Q: What does DFT (PBEsol) give for TaZrCN (space group R3m, No. 160)?
A: The density of electronic states g(E) within roughly 0.2 eV on either side of the Fermi level is 0.295 states/eV per atom and the average band velocity magnitude at E_F is 7.706 10⁵ m/s.

Q: What does DFT-LDA give for TaSSe (space group P3m1, No. 156) (same cell size and shape as HfSSe)?
A: The density of electronic states g(E) within roughly 0.2 eV on either side of the Fermi level is 0.782 states/eV per atom and the average band velocity magnitude at E_F is 3.707 10⁵ m/s.

Task: estimate the AM05 result for Pt₂NiPdGe₂Si₂ (space group Pm, No. 6).
Answer: density of electronic states g(E) within roughly 0.2 eV on either side of the Fermi level 0.291 states/eV per atom

Q: What does r2SCAN meta-GGA give for beta′-AgZn (space group Pm-3m)?
A: The density of electronic states g(E) within roughly 0.2 eV on either side of the Fermi level is 0.235 states/eV per atom and the average band velocity magnitude at E_F is 15.24 10⁵ m/s.

Q: What does DFT (PBE) give for rock-salt ScN (space group Fm-3m, No. 225) (uniaxial ε_[110] = -2.4%, ε_⊥ = 0)?
A: The density of electronic states g(E) within roughly 0.2 eV on either side of the Fermi level is 0.025 states/eV per atom, the E_strained − E_unstrained is 9.199 meV/atom and the tension-positive uniaxial stress is -10.59 GPa.

Q: What does DFT-LDA give for In₂AlNP₂ (space group P3m1, No. 156) (at p = 4.5 GPa)?
A: The density of electronic states g(E) within roughly 0.2 eV on either side of the Fermi level is 0.092 states/eV per atom.

Task: estimate the WC result for MnMoGe2 (space group P21).
Answer: density of electronic states g(E) within roughly 0.2 eV on either side of the Fermi level 0.606 states/eV per atom, spin polarization near the Fermi level 1.59 % and maximum site-projected spin moment 2.499 μB

Task: estimate the DFT (PBEsol) result for GePdO2 (space group P4/mmm).
Answer: density of electronic states g(E) within roughly 0.2 eV on either side of the Fermi level 0.422 states/eV per atom, average band velocity magnitude at E_F 4.038 10⁵ m/s, polycrystalline shear modulus in the Voigt-Reuss-Hill approximation 29.18 GPa, aggregate Young's modulus Y (VRH) 82.00 GPa, single-crystal elastic constant C11 362.8 GPa and single-crystal elastic constant C12 164.4 GPa

Q: What does DFT-LDA give for HfPdSe₄ (space group P2/m, No. 10) ((100)-plane biaxial strain: +3%) (remark: doubtful)?
A: The density of electronic states g(E) within roughly 0.2 eV on either side of the Fermi level is 0.278 states/eV per atom.

Q: What does DFT (PBEsol) give for LaNiGa2 (space group Cmmm) (at 9 GPa)?
A: The density of electronic states g(E) within roughly 0.2 eV on either side of the Fermi level is 0.689 states/eV per atom.

Q: What does DFT (PBE) give for RuPd₂NiSi₄ (space group Pm, No. 6)?
A: The density of electronic states g(E) within roughly 0.2 eV on either side of the Fermi level is 0.290 states/eV per atom.

Q: What does DFT-LDA give for MoW₃ (space group Fm-3m, No. 225)?
A: The density of electronic states g(E) within roughly 0.2 eV on either side of the Fermi level is 0.514 states/eV per atom and the average band velocity magnitude at E_F is 5.245 10⁵ m/s.

Q: What does TPSS give for Nb (space group Im-3m, No. 229)?
A: The density of electronic states g(E) within roughly 0.2 eV on either side of the Fermi level is 1.499 states/eV per atom and the average band velocity magnitude at E_F is 5.655 10⁵ m/s.

Q: What does vdW-DF give for Li₂H₂PCl (space group Pm, No. 6) (remark: doubtful)?
A: The density of electronic states g(E) within roughly 0.2 eV on either side of the Fermi level is 0.069 states/eV per atom.

Task: estimate the DFT-LDA result for CrFeCoAg (space group F-43m, No. 216).
Answer: density of electronic states g(E) within roughly 0.2 eV on either side of the Fermi level 1.970 states/eV per atom, average band velocity magnitude at E_F 1.263 10⁵ m/s, spin polarization near the Fermi level 13.13 % and maximum site-projected spin moment 2.449 μB

Task: estimate the rev-vdW-DF2 result for HfZr₂WC₄ (space group Cm, No. 8) (uniaxially strained by +1% along [001]).
Answer: density of electronic states g(E) within roughly 0.2 eV on either side of the Fermi level 0.299 states/eV per atom